Within hybrid DFT (HSE06), Y at the Sn position (YSn) in rutile tin(IV) oxide (P42/mnm, no. 136) is found to have a displacement of the Y atom from the lattice site (charge +1) of 0.32 Å.